First-principles data

crystal, system, functional, remark, result
initially adsorbate-free p(2×2) asymmetric-dimer Si(100) slab with F added at an areal density of 13.5 nm⁻², "one impact of a neutral 25 eV Xe atom, normal incidence, aimed 0.1 Å from the highest Si atom, on a line passing 1.30 Å from F 0.8 Å above the top and 1.50 Å from F 0.6 Å above the top, slab at 0 K, depth measured below the host's highest atom, negative above it", r2SCAN molecular dynamics, "the slab is thin for this impact; one trajectory, not a mean", depth of the projectile (at 88.8 fs) -0.93 Å; depth of the projectile (at 130.3 fs) -0.71 Å; depth of the projectile (at 213.8 fs) -0.63 Å; depth of the projectile (at 340.7 fs) -1.44 Å; depth of the projectile (at 466.7 fs) -3.04 Å; depth of the projectile (at 550.7 fs) -4.13 Å
β-Si3N4(0001) with 6.0 F per nm² alongside 6.0 NH per nm², "one impact of a neutral 25 eV Ar atom, 0° incidence (along the normal), aimed 0.1 Å from the top Si atom, passing an F 1.1 Å above the top at 0.93 Å and an Si 0.1 Å below the top at 0.10 Å, slab temperature 0 K, depths from the uppermost host atom, positive into the slab", r2SCAN molecular dynamics, "one trajectory, not a mean", depth of the projectile (at 1.2 fs) -4.24 Å; depth of the projectile (at 7.1 fs) -3.59 Å; depth of the projectile (at 13.1 fs) -2.95 Å; depth of the projectile (at 19.5 fs) -2.31 Å; depth of the projectile (at 21 fs) -2.18 Å; depth of the projectile (at 28.2 fs) -1.69 Å
α-cristobalite SiO2(101) surface with 4.9 F atoms per nm², "one impact of a neutral 50 eV Ar atom, incidence along the surface normal, impact parameter 0.67 Å with respect to F at height 0.9 Å and 1.21 Å with respect to Si at depth 0.6 Å, surface temperature 0 K, depth counted downward from the top host atom", r2SCAN molecular dynamics, "one trajectory, not a mean", depth of the projectile (at 26.6 fs) -0.93 Å; depth of the projectile (at 33.4 fs) -0.47 Å; depth of the projectile (at 66.1 fs) -0.22 Å; depth of the projectile (at 112.8 fs) -1.47 Å; depth of the projectile (at 132.6 fs) -2.15 Å; depth of the projectile (at 169.2 fs) -3.47 Å